Computed values

HSE03 run on ScFeCl6, sheet (remark: doubtful: it includes the strain energy of another functional's geometry) finished: energy of mixing from ScCl3 and FeCl3 as such sheets = 7.301 meV/atom